[r2SCAN+rVV10] CuAg3F6 in No. 163: ρ = 5.99 g/cm3, formation energy with respect to competing phases = 38 meV atom⁻¹, cohesive energy (E_coh) = 3.31 eV atom⁻¹
[G0W0 with the Bethe-Salpeter equation (from r2SCAN)] BeLiPO4 in No. 7: lowest direct excitonic transition energy from G₀W₀ and the Bethe–Salpeter equation = 9.18 eV, computed excitonic binding energy entering the optical bandgap = 1.12 eV
[r2SCAN+rVV10] AgSrBaSb in No. 216: ρ = 5.72 g/cm3, formation energy with respect to competing phases = 81 meV atom⁻¹, cohesive energy (E_coh) = 3.35 eV atom⁻¹
[PBE] TiLi2O3 in No. 36: ρ = 2.66 g/cm3, formation energy with respect to competing phases = 24 meV atom⁻¹, cohesive energy (E_coh) = 5.59 eV atom⁻¹; vs measured: TiLi2O3 (C2/c): density 3.42 g/cm³
[PBE] FeTi in No. 65: ρ = 6.58 g/cm3, formation energy with respect to competing phases = 79 meV atom⁻¹, cohesive energy (E_coh) = 5.45 eV atom⁻¹, Fermi-level density of states = 0.35 per eV per atom; vs measured: FeTi (Pm-3m): density 6.5 g/cm³ (298 K, as-cast)
[r2SCAN] Cu2ZrMg in No. 225: net spin moment = 0.0 μB/atom
[r2SCAN+U] TiTlCl3 in No. 2: mean atomic volume = 27 A^3/atom
[r2SCAN] Mn3OsN in Pm-3m: maximum magnetic moment on an individual atom = 2.95 μB, magnetization = 0.00 T, abs(P(E_F)) = 0.0 %, energy gain of the FM state over the most stable alternative spin configuration = -212.3 meV per magnetic atom
[r2SCAN] Al3Hf2Ge3 in No. 115: ρ = 8.02 g/cm3, formation energy with respect to competing phases = 77 meV atom⁻¹, Fermi-level density of states = 0.40 per eV per atom
[HSE06] Cd2CaF6 in No. 71: computed E_g^dir = 6.27 eV
[r2SCAN] ZnFe3Mn4C2 in No. 123: maximum magnetic moment on an individual atom = 3.13 μB, magnetization = 2.03 T, abs(P(E_F)) = 19 %, energy gain of the FM state over the most stable alternative spin configuration = 15 meV per magnetic atom
[r2SCAN] TcFeCa2O6 in No. 14: maximum magnetic moment on an individual atom = 3.69 μB, magnetization = 0.00 T, abs(P(E_F)) = 0.0 %
[r2SCAN] AlAuCs2F6 in No. 139: ρ = 5.59 g/cm3, formation energy with respect to competing phases = 92 meV atom⁻¹, cohesive energy (E_coh) = 4.27 eV atom⁻¹
[r2SCAN] Ni3MnH2 in No. 123: ρ = 7.84 g/cm3, formation energy with respect to competing phases = 25 meV atom⁻¹, cohesive energy (E_coh) = 3.75 eV atom⁻¹, Fermi-level density of states = 0.28 per eV per atom
[r2SCAN] W3Zn2O8 in No. 160: B_0 = 161 GPa
[r2SCAN+rVV10] P in No. 221: ρ = 3.58 g/cm3, formation energy with respect to competing phases = 108 meV atom⁻¹, cohesive energy (E_coh) = 3.44 eV atom⁻¹, Fermi-level density of states = 0.29 per eV per atom; vs measured: P (white, I-43m): cohesive energy 315 kJ/mol (enthalpy of atomization at 298 K); P (yellow (white) phosphorus, I-43m): density 1.82 g/cm³ (293 K)